First-principles data

| Crystal | Space group | Case | Method | Result |
|---|---|---|---|---|
| cubic ZnCoRhTi | No. 216 | - | r2SCAN | formation energy -0.54 eV/atom |
| tetragonal Ti₂LaBaO₆ | No. 123 | neutral interstitial N (Nᵢ), 30-atom cell | r²SCAN+D3(BJ) | DOS near E_F (about ±0.4 eV) 0.237 states/eV per atom |